Simulation summary

Zn2BaO3 in #36, Ga dopant on a Zn site (Ga_Zn) | a hydrogen-like model (on r2SCAN's band mass) (remark: a hydrogen-like estimate) | donor ionization energy ΔE_D from the conduction band edge: 0.03 eV | ionisation energy of the defect's deepest level with respect to the closer band edge: 0.03 eV